Calculations on a Fe substitutional on Ga adjacent to an As substitutional on N in wurtzite GaN (charge +1, spin 2, about C3v symmetry, nucleus: Ga with 4 N at 1.92 to 1.98 Å, 2.85 Å from the atom with the most spin, mean of 3 alike) with hybrid DFT (HSE06) (remark: may be spin-contaminated; the isotropic part lacks core polarization) yield an isotropic hyperfine parameter a(⁶⁹Ga) of 6.00 MHz and a dipolar hyperfine coupling T(⁶⁹Ga) (A∥ = A<sub>iso</sub> + 2T) of 0.77 MHz.
With PBEsol on HSE06 geometries, we obtain for Be on Ga's site next to Cl on O's site in beta-Ga2O3 (C2/m) (charge +1, spin 1/2, on the Ga site with 4 O at a mean 1.84 Å and the O site with 3 Ga at a mean 1.91 Å, about C1 symmetry, nucleus: Ga with 6 O at 1.91 to 2.10 Å, 2.1 Å from the atom with the most spin) (remark: the isotropic part lacks core polarization) an isotropic hyperfine parameter a(⁶⁹Ga) of -32.5 MHz and a dipolar hyperfine coupling T(⁶⁹Ga) (A∥ = A<sub>iso</sub> + 2T) of -0.44 MHz.
With r2SCAN on HSE06 geometries, we obtain for Si on Ga's site next to a vacancy of Ga in zinc-blende GaAs (F-43m) (charge -1, spin 1/2, about C1 symmetry, nucleus: Ga with 4 As at 2.46 to 2.49 Å, 5.87 Å from the atom with the most spin) (remark: the isotropic part lacks core polarization; in a test radical the isotropic part was over 25% off the all-electron value) an isotropic hyperfine parameter a(⁶⁹Ga) of 41.5 MHz and a dipolar hyperfine coupling T(⁶⁹Ga) (A∥ = A<sub>iso</sub> + 2T) of 8.70 MHz.